We ran r2SCAN on r2SCAN+rVV10 geometries on a surface O atom (bonded to 4 La; 0.9 Å below the adsorbate-free surface's top heavy atom) beside reacted SiMe3Cl (split into C3H9Si (on O) and Cl (on La)) on clean h-La2O3(0001) surface (coverage = 0.83/nm2) (remark: other products may be lower; a little less sure, as it converged slowly) and found that its Bader charge on O in the core-hole state, including the charge of the hole is -0.84 e.
When a surface O atom (bonded to H and Ti, and to Al of the adsorbate; donating an H bond to O; level with the adsorbate-free surface's top heavy atom) beside the adsorbed product of the step O-H* + AlCl3 → O-AlCl2* + HCl on hydroxylated (001) surface of anatase TiO2 with 4.7 terminal OH groups per nm² (coverage = 0.78/nm2) is calculated with r2SCAN on r2SCAN+rVV10 geometries (remark: the real surface's full reconstruction is left out; the product may have lower forms), the O Bader charge (ground state) is -1.42 e and the Bader charge on O in the core-hole state, including the charge of the hole is -0.89 e.
We ran r²SCAN on Zr_Hf-Sn_Hf in monoclinic hafnium oxide (P21/c) (in the q = -2 charge state) and found that its O Bader charge (one atom, 4.1 Å from the defect center) is -1.36 e, its O Bader charge (one atom, 4.2 Å from the defect center) is -1.35 e, its O Bader charge (one atom, 4.3 Å from the defect center) is -1.32 e and its O Bader charge (one atom, 5.9 Å from the defect center) is -1.29 e.
When Hf on Al's site next to Mg on Al's site in α-Al2O3 (R-3c) (charge 0, atom: O with 2 Al at 1.81 to 1.91 Å, 1 Hf at 1.95 Å and 1 Mg at 2.14 Å, 2.0 Å from the defect) is calculated with r²SCAN, the net Bader charge on O in the ground state is -1.51 e and the Bader charge difference Δq of O (defective minus pristine crystal) is 0.16 e.
When an O atom (bonded to O, and to As of the surface) of intact adsorbed O2 on bare In0.5Ga0.5As(110) surface (coverage = 0.69/nm2) is calculated with r2SCAN on r2SCAN+rVV10 geometries (remark: the alloy is an ordered stand-in; a bond of the surface opens; less sure, as electrons probably drifted into a level that the hole pulls down), the Bader charge on O in the core-hole state, including the charge of the hole is -0.40 e and the change in adsorbate Bader electron population from the ground state to the core-hole state (overestimates electron transfer) is 0.68.
We ran r2SCAN on r2SCAN+rVV10 geometries on a surface O atom (bonded to H and Ga, and to Hf of the adsorbate; 0.1 Å below the adsorbate-free surface's top heavy atom; one of 2 alike) beside reacted Hf(NMe2)4 (turned into C8H26HfN4 (with H2 from the slab, on O)) on hydroxylated β-Ga2O3(010), with 5.8 terminal OH and 5.8 bridging OH per nm² (coverage 0.73 per nm²) (remark: other products may be lower) and found that its O Bader charge (ground state) is -1.31 e and its Bader charge on O in the core-hole state, including the charge of the hole is -0.90 e.
We ran r²SCAN on Y_Hf-N_O in ordered Hf0.5Zr0.5O2 (Pc) (+2 charge state, polar o-phase, Hf and Zr ordered on alternate (001) planes, O site with O–Zr = 2.04–2.16 Å (×2) and O–Hf = 2.13 Å (×1)) and found that its Bader charge of one O atom 2.3 Å from the defect center (lower value of the 2 types at that distance) is -1.35 e, its Bader charge of one O atom 2.3 Å from the defect center (higher value of the 2 types at that distance) is -0.90 e, its Zr Bader charge (one atom, 2.4 Å from the defect center) is 2.55 e, its O Bader charge (one atom, 2.5 Å from the defect center) is -1.33 e, its O Bader charge (one atom, 2.6 Å from the defect center) is -1.35 e and its Zr Bader charge (one atom, 2.6 Å from the defect center) is 2.63 e.